Calculated properties

SmNbO4 (space group C2/c) | SevenNet-l3i5+D3(BJ) (machine-learned potential) | mean atomic volume: 13.1 Å³/atom
O9Pb2SrTi3 (space group Pm) | r2SCAN | length of lattice vector a: 5.695 Å | length of lattice vector b: 3.886 Å | c lattice constant: 8.817 Å
Ge2STe(010) surface (space group P21/m), 4.0 Å thin film | HISS | calculated Eg^dir: 1.195 eV
MgS5TeZn5 (space group P3m1), neutral Zn vacancy (VZn) (site 2 of 5), 48 atoms per supercell | r2SCAN (remark: doubtful) | net spin magnetisation per cell: 0.222 μ_B | maximum local spin moment: 0.097 μ_B
Ga3GeNi4 (space group R3) | SOGGA | electronic DOS in a window of about ±0.4 eV centered on the Fermi energy: 0.289 states/eV per atom
S4TeZr (space group C2/m), sheet, 2 monolayers | r²SCAN+D3(BJ) | cleavage energy: 0.32 J m-2
BaClO2Sb(100) surface (space group Cmcm), 5.8 Å thin film | EV93 | calculated Eg^dir: 2.495 eV
AsCu2SbSr(100) surface (space group P4/nmm), 4.4 Å thin film | PBEsol | workfunction: 3.91 eV
B4Ti3 (space group C2/m), C substituting for B (CB) (3-fold site), 1-in-20 replacement | MACE-MPA-0 (machine-learned potential) | substitutional energy: 1.31 eV
Ru2Co2PtAl5 (space group P4mm), neutral Co vacancy (14-fold site), 40-atom cell | r2SCAN | electronic DOS in a window of about ±0.4 eV centered on the Fermi energy: 0.424 states/eV per atom | spin polarisation near the Fermi level: 0.19 %
Ag4AlAu5 (space group P4/mmm) | EAM (force field) (remark: doubtful: it relaxed to a cell whose proportions differ from the given one's by over 8%) | C44: 45.56 GPa | VRH Poisson's ratio: 0.386 | speed of sound (longitudinal, polycrystalline): 3.501 km s⁻¹ | isotropic aggregate VS: 1.511 km s⁻¹ | Debye temperature from elastic constants: 198.6 K
CsSbSn (space group C2/m) | r2SCAN | electronic DOS in a window of about ±0.2 eV centered on the Fermi energy: 0.098 states/eV per atom
Ag2AlF5(010) surface (space group Immm), 14.0 Å thin film | HSE06 | ionization energy: 8.21 eV
Nb4WGe3 (space group I4/mcm), (100) surface, 10.0 Å film | HSE06 | electronic DOS in a window of about ±0.2 eV centered on the Fermi energy: 0.487 states/eV per atom
Co5Fe3 (space group I4/mmm) | PBEsol | mean atomic volume: 10.7 Å³/atom
Al3As6BGa2 (space group Pm) | HSE06 | calculated widest gap in the density of states around EF: 1.314 eV | calculated HOMO-LUMO gap: 1.314 eV
Fe2CoPt9 (space group P4/mmm), neutral Pt-on-Fe antisite, 48-atom cell | r2SCAN (remark: not the ground state) | average outward breathing displacement of the defect's nearest neighbours: 0.041 Å | maximum atomic displacement in the host lattice: 0.049 Å
K2YBiS4 (space group P2/m), neutral Y vacancy, 32-atom cell, from the pure elements | optB86b-vdW (remark: doubtful: it includes the strain energy of another functional's geometry) | formation energy: 9.69 eV
PRh3Y(100) surface (space group I4mm), 7.9 Å thin film | vdW-DF-C09 (remark: doubtful: it includes the strain energy of another functional's geometry) | surface energy γ: 2.16 J m-2
NbSe2 (space group P63/mmc), Ge substituting for Se (GeSe) (site 2 of 2), 1-in-32 replacement | r²SCAN+rVV10+SOC | electronic DOS in a window of about ±0.4 eV centered on the Fermi energy: 0.592 states/eV per atom
Ge3Ir4ScSr2 (space group P-4m2), neutral Sc-on-Ir antisite (ScIr) (site 1 of 3), supercell size: 30 atoms, reference: pure elements | r²SCAN+SOC (remark: doubtful: it includes the strain energy of another functional's geometry) | formation energy: 0.35 eV
C54 Si2Ti (space group Fddd), Be substituting for Si (BeSi), 1-in-24 replacement | r2SCAN | substitutional energy: 1.14 eV
Ba3Ga2, (110) film, about 12 Å thick, with Eu for the outermost Ba | r2SCAN | calculated bandgap: 0.00 eV
Al6Cu2RuW (space group Amm2), neutral Ru-on-Al antisite (RuAl) (site 1 of 6), supercell size: 30 atoms, reference: pure elements | HSE06 (remark: doubtful: it includes the strain energy of another functional's geometry) | formation energy: 0.27 eV